| crystal | space group | method | result |
|---|---|---|---|
| Ca2LaSbO6 | Pc | r²SCAN | magnitude of the Sb quadrupole coupling constant 31.9 MHz; highest pure quadrupole resonance frequency of antimony 8.97 MHz |
| AlMnV6 | Pm-3, No. 200 | r²SCAN | color coordinate L* 83; a* coordinate in CIELAB color space 1; yellowness (b*) 6; CIELAB chroma C* 6 |
| AgSO4 (silver(II) sulphate) | I-4, No. 82 | r2SCAN shifted to the HSE06 gap | long-wavelength index of refraction 2.13; high-frequency dielectric constant 4.52; refractive index at a wavelength of 589 nm 4.20; zero-frequency electronic birefringence Δn(0) 0.368; birefringence at 589 nm 1.415; photon energy at which the direct absorption coefficient reaches 1 μm⁻¹ 2.08 eV |
| NaHAt | P-1 | r2SCAN+rVV10 shifted to the HSE06 gap | long-wavelength index of refraction 1.83; high-frequency dielectric constant 3.34; refractive index at a wavelength of 589 nm 1.89; zero-frequency electronic birefringence Δn(0) 0.040; birefringence at 589 nm 0.046; Abbe coefficient 19 |
| SnMg4Ge | R-3m, No. 166 | r²SCAN | mn* parallel to the (001) plane 0.24 mₑ; electron effective mass along the c axis 0.37 mₑ |
| LiNaRbP | R3m, No. 160 | HSE06 | calculated minimum direct band gap 0.68 eV; calculated SOC-corrected band gap 0.62 eV |
| Zn2IrTa | Pmmn, No. 59 | r²SCAN | R(450 nm) 45 %; R(550 nm) 53 %; R(633 nm) 55 %; R(650 nm) 55 % |
| Ni(CH3O2N2)2·2H2O | C2/c, No. 15 | HSE06 | calculated minimum direct band gap 5.87 eV |
| Li2U3O20P4 | P-1, No. 2 | r²SCAN | C24 3.5 GPa; C25 -3.2 GPa; C26 -11.1 GPa; C34 -3.4 GPa; C35 -12.4 GPa; C36 9.4 GPa |
| Au6In2Sn | C2/m | r²SCAN | spectral width of the hyperbolic regime 0.00 eV; interband ε2 averaged over 800–2500 nm 37 |
| CuAu-type InMg | - | r²SCAN | maximum ρλ over the transport axes 8.81 ×10⁻¹⁶ Ω m² |
| MgSbO2Cl | P2_1/m, No. 11 | r2SCAN+rVV10 | splitting of the top two valence bands 0.24 eV |
| MoNiPt2 | I4/mmm | r²SCAN | Bader partial charge averaged over Mo sites 1.13 e; Bader partial charge averaged over Ni sites 0.10 e; Bader partial charge averaged over Pt sites -0.61 e |
| Ba8IrPt2Ag | P2/m | r²SCAN | C11 30.7 GPa; C12 14.3 GPa; C13 18.6 GPa; C22 35.6 GPa; C23 17.5 GPa; C33 31.3 GPa |
| C8H9ClO2 | Pnma, No. 62 | r2SCAN+rVV10 shifted to the HSE06 gap | long-wavelength index of refraction 1.75; high-frequency dielectric constant 3.06; refractive index at a wavelength of 589 nm 1.79; zero-frequency electronic birefringence Δn(0) 0.127; birefringence at 589 nm 0.145; Abbe coefficient 25 |
| WLiF5 | C2/c, No. 15 | HSE06 | largest absolute integrated magnetization in any W atomic sphere 0.91 μB |